Computed values

AuCu2Zn in Pmm2, (110) surface, 10.8 Å film / rVV10 (remark: doubtful: it includes the strain energy of another functional's geometry) / surface energy per unit area 1.07 J/m2
NiAlGe(110) surface in F-43m, 5.9 Å film / r²SCAN+rVV10 / surface energy per unit area 1.72 J/m2
LuYO4 in Cm, (010) surface, 3.6 Å film / HSE06 / surface energy per unit area 1.25 J/m2
PbCO2Cl(110) surface in C2/m, 8.3 Å film / PET-MAD-S 1.6 (machine-learned potential) / surface energy per unit area 0.24 J/m2